First-principles data

When cubic HfO$_2$(111) on a triclinic In$_4$Sn$_3$O$_{12}$(01$\bar{1}$) substrate is calculated with r²SCAN+rVV10 with HSE06 band edges, the valence-band edge of HfO$_2$ above that of In$_4$Sn$_3$O$_{12}$ is 0.539 eV and the conduction-band edge of HfO$_2$ above that of In$_4$Sn$_3$O$_{12}$ is 3.19 eV.